hexagonal La2O3 (space group P-3m1), La-site Cu, charge +2, spin 1, about C1 symmetry, nucleus: La with 7 O at 2.33 to 2.78 Å, 2.78 Å from the atom with the most spin, mean of 2 alike | HSE06 (remark: a lower, rearranged state exists; the isotropic part lacks core polarization) | A_iso(¹³⁹La): -6.22 MHz | b(¹³⁹La) (A∥ = a_iso + 2b): -0.58 MHz
hafnon (HfSiO4), defect pair of Hf-site La and Si-site Al, charge -1, spin 1/2, about C1 symmetry, nucleus: La with 8 O at 2.30 to 2.48 Å, part of the defect, 4.8 Å from the atom with the most spin | HSE06 (remark: the isotropic part lacks core polarization) | A_iso(¹³⁹La): 28.1 MHz | b(¹³⁹La) (A∥ = a_iso + 2b): 11.8 MHz
ZrSiO4 (space group I41/amd), Zr-site La, charge 0, spin 1/2, about C1 symmetry, nucleus: La with 8 O at 2.32 to 2.48 Å, part of the defect, 4.87 Å from the atom with the most spin | HSE06 (remark: the defect's images may have set the spin's place; the isotropic part lacks core polarization) | A_iso(¹³⁹La): 11.7 MHz | b(¹³⁹La) (A∥ = a_iso + 2b): 7.40 MHz
monoclinic ZrO2, defect pair of Zr-site La and Zr-site Hf, charge 0, spin 1/2, about C1 symmetry, nucleus: La with 7 O at 2.25 to 2.45 Å, part of the defect, 2.38 Å from the atom with the most spin | HSE06 (remark: a lower, rearranged state exists; the isotropic part lacks core polarization) | A_iso(¹³⁹La): 116 MHz | b(¹³⁹La) (A∥ = a_iso + 2b): 36.2 MHz